CH3CH2I* → CH3CHI* + H* on Mo(110) precovered with 10.7 F/nm², cell cross-section 1.12 nm^2; harmonic transition-state theory on optB88-vdW//rev-vdW-DF2 (remark: the same calculation in rev-vdW-DF2 missed its lab check on clean surfaces' barriers; the layer rearranges into a higher form than its reference, and a lower one may exist; an adsorbed state may be short-lived; the layer has a lower arrangement that the search missed); log10 of the backward rate constant in site⁻¹ s⁻¹ at 300 °C and unit coverages 3.8
wurtzite AlN (P63mc), Ge–Zr defect pair (Ge(Al)–Zr(Al)), charge +1, spin 1/2, about Cs symmetry, nucleus: Zr with 5 N at 2.04 to 2.71 Å, part of the defect and with the most spin; r2SCAN on HSE06 geometries (remark: not checked against measurements; this charge is never the stable one); e²qQ/h (⁹¹Zr) -26.7 MHz
the reaction SiHCl3* → SiCl3* + H* on Si-terminated NiSi2(111) precovered with 8.7 Cl per nm², 1.15 nm² cell; RPBE//rev-vdW-DF2 (remark: the surface itself rearranges; the barrier may be too high, as the path starts above the reactants' lowest state; the layer rearranges into a higher form than its reference, and a lower one may exist; the reactant is unbound in this method, so this means little); transition-state energy relative to the adsorbed reactant 3.63 eV
amorphous Ga-Zn oxide (Ga:Zn = 2:1), O vacancy holding one H (charge 0; as H on metal; the missing O was bonded to 2 Ga and 1 Zn; nearest metals Ga at 1.8 Å, Zn at 2.0 Å, Ga at 2.4 Å, Ga at 2.6 Å and Zn at 3.2 Å); LAK on r2SCAN geometries (remark: not checked against measurements; a learned potential made the glass; it may ionize in a larger cell; this form is never the stable one in HSE06); rms EPR linewidth ΔB_rms (whole pattern, In, Ga and H hyperfine structure) 99.7 mT; rms width of the whole ESR spectrum from In, Ga and H hyperfine coupling with the dominant nucleus omitted 5.1 mT; PR_spin (fraction of cell, ≈170 atoms) 0.039
single interstitial Ru atom in a-Ta50N32O18, inserted into the largest voids, then relaxed, average over sites; PBEsol on r2SCAN geometries (remark: the same calculation in r2SCAN missed its lab check; a learned potential made the glass; an estimate, as the glass settled further at some sites; other atoms move most in some hops; the glass settled further at some sites; single hops understate the barrier to diffusion); saddle-point solution energy of the lowest-barrier hop vs. bulk Ru 2.28 eV
O diffusion along the Σ7 (21-30)[0001] symmetric tilt grain boundary in hcp Ru; PBEsol (remark: the same calculation in r2SCAN missed its lab check); energy of substitutional O relative to the lowest-energy O configuration there 0.49 eV; energy of O in the interstitial position above its ground-state configuration there 0.00 eV
c-BAs, Ru substitutional on B, q = +1; PBEsol (partly with r2SCAN force constants) + T-matrix (remark: not checked against measurements; from a small supercell, whose images affect the defect strongly); first (lowest) phonon-scattering resonance frequency, from phase shifts, whether sharp or broad 2.8 THz
B4 ZnO, Cu–S defect pair (Cu(Zn)–S(O)), charge +2, spin 1/2, about C1 symmetry, nucleus: O with 1 S at 1.65 Å and 2 Zn at 2.06 to 2.07 Å, 2.7 Å from the atom with the most spin; r2SCAN on HSE06 geometries; oxygen-17 quadrupole coupling constant (QCC) -11.7 MHz; Voronoi atomic spin population ρ 0.030 electrons
elementary step cyclo[C(O)CCHCHCHCH]* → cyclo[C(O)CCCHCHCH]* + H* on the Ir(100) surface; harmonic transition-state theory on RPBE//rev-vdW-DF2; log10(kf/s⁻¹) at 200 °C 9.6; log10(kf/s⁻¹) at 300 °C 10.3; log10(kf/s⁻¹) at 400 °C 10.8; log10 of the backward rate constant in site⁻¹ s⁻¹ at 300 °C and unit coverages 7.3
the aqueous cleavage of the Si-O bond of SiH3-OH by F⁻, 3 further explicit waters, etchant at 1 mol/L, associative path; ωB97M-V/SMD//B3LYP-D4 (remark: this method missed its lab check); ΔE‡_el (separated reactants → TS1, Si-F bond formation) -24.5 kJ mol⁻¹; electronic energy of the product complex relative to the isolated reactants 37.6 kJ mol⁻¹
a parallel bilayer of GaSe in AbbA BccB stacking, at -2% biaxial strain, sites lettered from the bottom, anions in capitals; r2SCAN+rVV10 (remark: not checked against measurements); energy of the top of the valence band measured from the vacuum level on the upper side, at 0.17 of the distance from Γ to K -5.856 eV; projected weight of the highest-energy valence band state on layer 1 from the bottom 49 %; projected weight of the highest-energy valence band state on layer 2 from the bottom 51 %; conduction band edge at M with respect to the vacuum level above the slab -3.548 eV; projected weight of the lowest-energy conduction band state on layer 1 from the bottom 54 %; projected weight of the lowest-energy conduction band state on layer 2 from the bottom 46 %
HfN (Fm-3m), P interstitial defect, kick-out configuration with P on the N site, in equilibrium with 1 bar PH3 and 1 bar H2, provided no compound precipitates; RPBE on rescaled r2SCAN geometries (remark: not checked against measurements; the small cell strains the interstitial, raising its energy); log₁₀ solubility of P (P/host atomic ratio) at 100 °C -79.7; log₁₀ solubility of P (P/host atomic ratio) at 400 °C -43.8; log₁₀ solubility of P (P/host atomic ratio) at 800 °C -27.1
In-Ga-Zn oxide (amorphous, 5:1:6 metal atomic ratio), Zn atom (bonded to 4 O; 3.60 Å from the defect) at interstitial H (charge +1; as a hydroxyl; nearest metals In at 2.4 Å, Zn at 2.5 Å, In at 2.6 Å, In at 2.7 Å and In at 3.0 Å); HSE06 on r2SCAN geometries (remark: such values missed their lab check; a learned potential made the glass); ⁶⁷Zn C_Q -23.7 MHz
gas-phase reaction Hf(MeCp)2(CH3)2 + SiF(OH)(OSiH3)2 → Hf(OSiF(OSiH3)2)(MeCp)(CH3)2 + MeCpH, second reactant: a molecular model of a silanol beside a fluoride; surface modeled: silica; MeCpH: 1-methylcyclopentadiene; transition-state theory with Eckart tunneling on PW6B95-D3(BJ)//ωB97X-D3(BJ) (remark: not checked against measurements; part of the path wasn't followed, so the barrier may be higher); log10 rate constant (cm3 molecule-1 s-1, 100 °C, high-P limit) -24.8; log10 rate constant (cm3 molecule-1 s-1, 200 °C, high-P limit) -23.4; log10 rate constant (cm3 molecule-1 s-1, 300 °C, high-P limit) -22.4; log10 rate constant (cm3 molecule-1 s-1, 400 °C, high-P limit) -21.7
perovskite SrTiO3/SrZrO3 (110) superlattice, period of 3 + 1 cation layers, stress-free P21 structure, a ≤ b in pseudocubic notation; PBEsol (remark: not checked against measurements; the cell is polar, so this may be a frozen ferroelectric's response; omits the quantum motion that keeps real SrTiO3 non-polar); polarization P from ionic displacements and formal charges 16.6 μC cm⁻²
baddeleyite (ZrO2), Os substitutional on Zr, charge +1, spin 3/2, about C1 symmetry, nucleus: Zr with 7 O at 2.04 to 2.35 Å, 3.38 Å from the atom with the most spin; DD-PBE0 on HSE06 geometries (remark: hardly checked against measurements for such a metal; the isotropic part lacks core polarization); anisotropic component (A∥ − A_iso)/2 of the ⁹¹Zr hyperfine tensor -0.67 MHz